DFT results

Q: What does r²SCAN give for RbScO2 in P63/mmc?
A: The formation energy is -2.92 eV per atom.

Q: What does r2SCAN+rVV10 give for the (11-22) surface of Hf2O in P-31m?
A: The work function is 3.53 eV.

Task: estimate the HSE06 result for Ca3Al2O6 in P21.
Answer: theoretical least direct gap 5.84 eV

Task: estimate the r2SCAN+rVV10 result for the (010) Tb2TeS2 surface in Immm (atoms: as cut) (remark: 4f levels left out).
Answer: semilocal ionisation energy 4.90 eV and semilocal electron affinity 2.82 eV

Q: What does r2SCAN+rVV10 give for a neutral V_La center in La3AgSnSe7 in P63 (La-rich)?
A: The formation energy is 8.80 eV.

Q: What does DD-r2SCANH with spin-orbit coupling give for Zn6VO4(PO4)3 in P1?
A: The excess of the least direct gap over the band gap by DD-r2SCANH is 0.02 eV.

Task: estimate the r²SCAN result for La8Ir24Al15Sn in Cmm2.
Answer: volume 17.7 Å³ per atom

Task: estimate the r²SCAN result for V2Mn4Al3 in P-3m1.
Answer: volume 13.9 Å³ per atom